Simulation summary

[r²SCAN] Sc8MnZn2 (C2/m): NN Sc–Zn separation = 2.66 Å, NN Sc–Mn separation = 2.77 Å
[r²SCAN] KSn(SO4)F (P-1): m_h* at 16° from [01−1] = 0.81 m_e, m_h* at 8° from [011] = 1.4 m_e, hole mass 17° off the bc-plane normal = 4.0 m_e